chalcopyrite CuGaSe2 (I-42d), neutral Se vacancy by DFT-r2SCAN => change in net magnetic moment per vacancy 0.00 μB